Simulation summary

crystal  space group  system  functional  remark  result
α-quartz SiO2  -  Mg-S pair (Mg_Si–S_O), lowest formation energy configuration for each q  DFT-r2SCAN  the supercell may bias an open shell's anisotropy; not checked against measurements  lowest principal value of the elastic dipole tensor for q = -1, EF = E_VBM (positive = expansive) 1.8 eV; intermediate principal double-force moment of the defect (elastic dipole, positive = expansive), charge -1, Fermi level at the top of the valence band 2.7 eV; highest principal component of the elastic dipole tensor, P_max (charge state -1, Fermi level at the valence band maximum, positive for expansion of the host) 13.2 eV
monoclinic Ga2O3  -  Fe-Mg pair (Fe_Ga–Mg_Ga), lowest formation energy configuration for each q  DFT-HSE06  the supercell may bias an open shell's anisotropy; not checked against measurements  lowest principal elastic dipole moment at charge 0 (positive sign: defect expands the lattice) -0.7 eV; intermediate principal elastic dipole component, charge 0 (sign convention: positive = expansive) 1.0 eV; elastic dipole tensor, max. principal value (q = 0, > 0 for expansion) 4.5 eV
ferroelectric orthorhombic HfO2  -  Y-vacancy pair (Y_Hf–V_O), lowest formation energy configuration for each q  DFT-HSE06  not checked against measurements  lowest principal value of the elastic dipole tensor for q = -1, EF = E_VBM (positive = expansive) 3.9 eV; intermediate principal double-force moment of the defect (elastic dipole, positive = expansive), charge -1, Fermi level at the top of the valence band 6.6 eV; highest principal component of the elastic dipole tensor, P_max (charge state -1, Fermi level at the valence band maximum, positive for expansion of the host) 10.1 eV
alpha-Al2O3  R-3c  Ge-Hf pair (Ge_Al–Hf_Al), lowest formation energy configuration for each q  DFT-HSE06  the supercell may bias an open shell's anisotropy; not checked against measurements  lowest principal value of the elastic dipole tensor for q = -1, EF = E_VBM (positive = expansive) 19.0 eV; intermediate principal double-force moment of the defect (elastic dipole, positive = expansive), charge -1, Fermi level at the top of the valence band 48.0 eV; highest principal component of the elastic dipole tensor, P_max (charge state -1, Fermi level at the valence band maximum, positive for expansion of the host) 48.0 eV
hexagonal GaN  -  F-Sn pair (F_N–Sn_Ga), lowest formation energy configuration for each q  DFT-r2SCAN  the pair may not be bound; not checked against measurements  lowest principal value of the elastic dipole tensor for q = +3, EF = E_VBM (positive = expansive) 9.7 eV; intermediate principal double-force moment of the defect (elastic dipole, positive = expansive), charge +3, Fermi level at the top of the valence band 23.7 eV; highest principal component of the elastic dipole tensor, P_max (charge state +3, Fermi level at the valence band maximum, positive for expansion of the host) 23.7 eV
α-CaF2  -  Br interstitial, lowest-energy structure on the migration pathway  DFT-r2SCAN  not checked against measurements  lowest principal value of the elastic dipole tensor for q = +1, EF = E_VBM (positive = expansive) 9.8 eV; intermediate principal double-force moment of the defect (elastic dipole, positive = expansive), charge +1, Fermi level at the top of the valence band 22.2 eV; highest principal component of the elastic dipole tensor, P_max (charge state +1, Fermi level at the valence band maximum, positive for expansion of the host) 24.5 eV